DFT results

Within DFT-r2SCAN, aluminum antimonate (AlSbO₄) in P2/c, #13 is found to have a mean distance from the Sb site to its 6 nearest neighbours of 1.994 Å.
Within DFT-r2SCAN, Au2 Ca4 P1 Sb1 in P2/m, #10 is found to have a mean distance from the Sb site to its 6 nearest neighbours of 3.209 Å.
As2 Sb1 Sc6 Se3 in C2/m, #12 was studied in DFT-r2SCAN, where its mean distance from the Sb site to its 6 nearest neighbours equals 2.850 Å.